Simulation summary

the aqueous oxidation of the Ge-Ge bond of GeH2(GeH3)-GeH3 (a cluster model of germanium) by peracetic acid, 3 further explicit waters, etchant at 1 mol/L, one-step oxidation by ωB97M-V/C-PCM//B3LYP-D4 (remark: this method missed its lab check; probably too high, as this functional overestimates saddles with a long O-O bond) -> Gibbs free energy of activation from the separated reactants, 2 × Ge–O formed, Ge–Ge and O–O broken, H transferred, T = 25 °C 161.0 kJ mol⁻¹
Ta–O bond cleavage in TaO(OH)2-OTaO(OH)2 (a cluster model of Ta2O5) by OH⁻ in aqueous solution, no further explicit waters, etchant at 1 mol/L, hydrolysis by ωB97M-V/SMD//B3LYP-D4 (remark: this method missed its lab check; in ωB97M-V/SMD it lies below a neighboring minimum, so is no barrier from that side; includes the metal's uptake of water; the metal may hold too few waters; with so few waters the separated reactants lie too high, so the etchant seems too reactive; forms with a further bridge, which can be much lower, were left out) -> relative Gibbs free energy of the Ta–O cleavage TS at 25 °C (separated reactants = 0) -56.2 kJ mol⁻¹
Si-Br cleavage reaction between the OH⁻ anion and halogen-etched silicon in aqueous media (cluster model: Si(SiH3)3-Br), 2 further explicit waters, etchant at 1 mol/L, direct path with no adduct by PBE0-D3(BJ)/SMD//B3LYP-D4 (remark: this method missed its lab check; no saddle was found, so a constrained structure stands in for it) -> ΔG‡ relative to separated reactants (Si-O forming, Si-Br breaking, 25 °C) 40.2 kJ mol⁻¹
oxidative attack of H2O2 on the Ge–Ge bond of the SiGe model cluster Ge(SiH3)2(OH)-GeH3 in aqueous solution, 3 further explicit waters, etchant at 1 mol/L, one-step oxidation by r²SCAN-D4/SMD//B3LYP-D4 (remark: this method missed its lab check) -> TS free energy vs. isolated reactants (2 new Ge-O bonds, Ge-Ge and O-O cleaved) at 25 °C 112.9 kJ mol⁻¹
aqueous GeH2(SiH3)-SiH3 + F⁻ reaction (Ge–Si cleavage, SiGe cluster model), no further explicit waters, etchant at 1 mol/L, direct path with no adduct by DLPNO-CCSD(T)/CBS//B3LYP-D4 plus ωB97M-V/SMD solvation (remark: this method missed its lab check; no saddle was found, so a constrained structure stands in for it; with so few waters the separated reactants lie too high, so the etchant seems too reactive) -> ΔG‡ relative to separated reactants (Ge-F forming, Ge-Si breaking, 25 °C) 102.6 kJ mol⁻¹